Calculated properties

Within r²SCAN+SOC, Se-site N (N_Se) (3-fold site) in La1 Rh6 Se8 (R-3, rhombohedral) (site fraction 1/16) (remark: doubtful: it includes the strain energy of another functional's geometry) is found to have a substitution energy of 1.65 eV.

O substituting for N (next to 4 Sc and 2 Y) in YSc6InN8 (C2/m) (1 in 16) was studied in r²SCAN+rVV10, where its substitution energy equals -3.07 eV.

Sb-site Ge (Ge_Sb) in As3 Ga5 Sb2 (Cm, monoclinic) (site fraction 1/6) was studied in PBEsol (remark: doubtful), where its substitution energy equals 0.34 eV.

Within r²SCAN, Te substituting for As (site 1 of 3) in In2Ga3As3Sb2 (Cm) (1 in 9) (remark: doubtful) is found to have a substitution energy of 0.30 eV.

Sb-site Si (Si_Sb) (site 1 of 3) in Al2 In2 P1 Sb3 (Pm, monoclinic) (site fraction 1/12) was studied in r²SCAN (remark: doubtful), where its substitution energy equals 0.80 eV.

Within r²SCAN, W-site Zr (Zr_W) (site 2 of 2) in Mo7 Pt3 W2 (Pm, monoclinic) (site fraction 1/4) is found to have a substitution energy of -0.59 eV.

Within r²SCAN+D3(BJ), Ga-site Cd (Cd_Ga) (site 1 of 2) in Ga1 In1 Se2 (R3m, rhombohedral) (site fraction 1/8) is found to have a substitution energy of 0.91 eV.

Within r²SCAN+rVV10, S-site I (I_S) (site 2 of 3) in Re2 S3 Te1 (P-1, triclinic) (site fraction 1/18) (remark: doubtful: it includes the strain energy of another functional's geometry) is found to have a substitution energy of 2.36 eV.

Fe substituting for Al (site 1 of 3) in Pd4NiAl5 (P4/mmm) (1 in 20) was studied in r²SCAN, where its substitution energy equals 1.63 eV.

I substituting for S (next to 4 Cd) in CdHgSSe (P3m1) (1 in 9) was studied in r²SCAN+rVV10, where its substitution energy equals 0.78 eV.

Within PBEsol, Si substituting for As in InAl2As2Sb (I-4m2) (1 in 10) (remark: doubtful) is found to have a substitution energy of 1.53 eV.

Pd-site Au (Au_Pd) in As8 Pd3 Rh1 (R-3, rhombohedral) (site fraction 1/6) was studied in PBEsol, where its substitution energy equals 0.68 eV.